First-principles data

a hexagonal Mg2RhSi(10-10) slab in P6_3/mmc (10.8 Å thick) was studied in r2SCAN, where its surface energy equals 1.7 J/m².